DFT (PBE) gives BeZn3Te4 (Pm) an atomic volume of 27.6 Å^3/atom.

PET-MAD-S 1.6+D3(BJ) (machine-learned potential) gives ZnSnO2 (Pmm2) (at 2 GPa) an atomic volume of 15.1 Å^3/atom.

DFT (PBEsol) gives O3-NaCoO2 (R-3m) (+1.6% uniaxial strain along [1-100]) an atomic volume of 9.3 Å^3/atom.

GFN1-xTB (tight binding) predicts that CoNi3Si4 (Pmc2_1) (+0.8% biaxial strain in the (001) plane) (remark: doubtful: it relaxed to a cell whose proportions differ from the given one's by over 8%) has an atomic volume of 13.5 Å^3/atom.

DFT (PBEsol) predicts that Al3As2Sb (P3m1) has an atomic volume of 25.0 Å^3/atom.

r2SCAN meta-GGA gives Pd6Ge2Si (P-6) (-2.4% biaxial strain in the (0001) plane) an atomic volume of 14.7 Å^3/atom.

SevenNet-l3i5 (machine-learned potential) gives Sr3CrN3 (P63/m) (at 5 GPa) an atomic volume of 18.3 Å^3/atom.

MACE-MPA-0 (machine-learned potential) gives Sr2HfTiO6 (Amm2) (-3% biaxial strain in the (100) plane) an atomic volume of 12.9 Å^3/atom.